wurtzite GaN (#186), V_Ga–Zn_Ga pair, net spin moment: 2 μB for charge 0, 3 μB for charge -1, metastable defect configuration for charge 0 | HISS (remark: the same atoms are lower as another defect; may be a broken-symmetry spin state; the spin is unsure; the carrier changes its orbital on the way; from an extrapolated curve; such barriers missed their lab check, and real ones can be far lower) | classical capture barrier from the configuration-coordinate curves (hole capture at charge -1) 0.30 eV